Simulation summary

r2SCAN+rVV10 with the gap of HSE06, with independent particles gives MgAl2Te4 (I-4) a max. principal optical refractive index extrapolated to zero photon energy of 2.55 and an effective single-oscillator energy of 5.3 eV.